First-principles data

## Hf2GeSiO8 in I-4
LDA results
remark: doubtful
unit-cell parameter c: 10.33 angstrom
mean distance d_avg of the 8 nearest atoms from the Hf site: 2.165 angstrom

## Si4CGe3 in Amm2
vdW-DF-cx results
electronic DOS in a window of about ±0.2 eV centered on the Fermi energy: 0.128 states/eV per atom

## TiSi2O6 in C2
SevenNet-l3i5 (machine-learned potential) results
cell volume per atom: 15 Å^3/atom

## Pt2Ir2GeSi3 in Pm
PET-OMAD-S (machine-learned potential) results
cell volume per atom: 15 Å^3/atom